Crystal & Symmetry & Case & Functional & E$_f$ [eV] \\
\hline
Hf2Ti2N3 & C2/m & neutral N vacancy, N-rich & r²SCAN & 3.94 \\
monoclinic Li$_2$Ni$_3$FeSc$_2$O$_8$ & C2 & neutral Ni monovacancy, Ni-rich & r2SCAN+U & 0.52 \\
tetragonal ScMn$_2$Co$_2$Ni$_2$SnSb$_2$ & I$\bar{4}$m2 & neutral Co monovacancy, Co-rich & r²SCAN & 0.10 \\
orthorhombic Pd$_7$Se$_4$ & P2$_1$2$_1$2 & neutral Se monovacancy, Se-rich & r²SCAN & 1.97 \\